compound, case, method, remark, "adsorption energy, negative when adsorption is favourable [eV]"
"HexSH adsorbed on hydroxylated monoclinic HfO2(-111), with 2.3 terminal OH and 2.3 bridging OH per nm²", "adsorbed as the whole molecule, 0.76 per square nanometre", r²SCAN+rVV10, not checked against measurements, -1.44
"N2O adsorbed on hydroxylated α-Al2O3(0001), with 15.3 bridging OH per nm²", "coverage 0.73 per nm², intact", RPBE-D3//r²SCAN+rVV10, not checked against measurements, -0.33